Calculated properties

Compound & Method & Remark & log10 of an upper limit on the rate constant (cm³ molecule⁻¹ s⁻¹) at 100 °C in the high-pressure limit & log10 of an upper limit on the rate constant (cm³ molecule⁻¹ s⁻¹) at 200 °C in the high-pressure limit & log10 of an upper limit on the rate constant (cm³ molecule⁻¹ s⁻¹) at 300 °C in the high-pressure limit & log10 of an upper limit on the rate constant (cm³ molecule⁻¹ s⁻¹) at 400 °C in the high-pressure limit \\
\hline
the gas-phase protolysis TaH3Cl2 + H2 → TaH4Cl + HCl & collision-limit rate theory on PW6B95-D3(BJ)//ωB97X-D3(BJ) & the same calculation in ωB97M-V missed its lab check on rates; no saddle was found, and the real rate may be far lower & -35.8 & -29.8 & -25.9 & -23.2 \\
gas-phase formation of Ni(CH₂CHCH₂)(CH₃) and Ga(CH₂CHCH₂)(CH₃)₂ from Ni(CH₂CHCH₂)₂ and Ga(CH₃)₃ via ligand exchange & collision-limit rate theory on ωB97M-V//ωB97X-D3(BJ) & not checked against measurements; no saddle was found, and the real rate may be far lower & -27.5 & -23.2 & -20.4 & -18.4 \\